GGA-PBEsol predicts that Ta diffusion along the Σ5 (210)[001] symmetric tilt grain boundary in fcc Ir (remark: the same calculation in r2SCAN missed its lab check) has an energy of substitutional Ta above the most favourable Ta configuration there of 0.00 eV, an energy of the Ta_Ir–V_Ir pair relative to the most stable Ta state there of 1.17 eV and an energy of interstitial or interstitialcy Ta above the most favourable Ta configuration there of 1.68 eV.
GGA-PBEsol gives Ta diffusion along the coincidence interface of Ru(0001) with N-terminated TiN(111) (matched at 16:13 surface cells, rotated by 13.9°, TiN strained by 0.3% and 0.3%) (remark: the same calculation in r2SCAN missed its lab check; an idealized interface) an energy of substitutional Ta above the most favourable Ta configuration there of 0.00 eV and an energy of the Ta_Ru–V_Ru pair relative to the most stable Ta state there of 1.18 eV.